{"compound": "chalcopyrite CdSiAs2", "method": "WC", "formation energy [eV per atom]": -0.1, "observed": "formation enthalpy = -74.5 kJ/mol"}
{"compound": "RhLaSi3", "space_group": "I4mm", "method": "r2SCAN+rVV10", "remark": "doubtful: it includes the strain energy of another functional's geometry", "formation energy [eV per atom]": -0.9}
{"compound": "Ge2Sb2S5", "space_group": "P-3m1", "system": "free-standing 2D crystal, 1-layer", "method": "rev-vdW-DF2", "formation energy [eV per atom]": -0.3}
{"compound": "CdHg3SeSTe2", "space_group": "Cm", "method": "PBE", "formation energy [eV per atom]": -0.2}
{"compound": "PdAgNaH4", "space_group": "I-4m2", "method": "PBE", "formation energy [eV per atom]": 0.0}
{"compound": "pyrite-type OsS2", "space_group": "Pa-3", "method": "MACE-MPA-0 (machine-learned potential)", "formation energy [eV per atom]": -0.4, "observed": "formation enthalpy = -35 kcal/mol (298 K)"}
{"compound": "Ga3AlIn2Sc2O12", "space_group": "R3", "method": "PBE", "formation energy [eV per atom]": -2.3}
{"compound": "ZnAl3C3", "space_group": "R3m", "method": "vdW-DF", "remark": "doubtful: it includes the strain energy of another functional's geometry", "formation energy [eV per atom]": 0.0}
{"compound": "AlGaSe3", "space_group": "R3c", "method": "PBE", "formation energy [eV per atom]": -0.6}
{"compound": "YInAl10N12", "space_group": "P-1", "method": "PET-OMat-S (machine-learned potential)", "formation energy [eV per atom]": -1.1}
{"compound": "PbGeCSi", "space_group": "P3m1", "method": "PBEsol", "formation energy [eV per atom]": 0.6}
{"compound": "Ca2PbF6", "space_group": "P-3m1", "method": "RPBE", "remark": "doubtful: it includes the strain energy of another functional's geometry", "formation energy [eV per atom]": -3.5}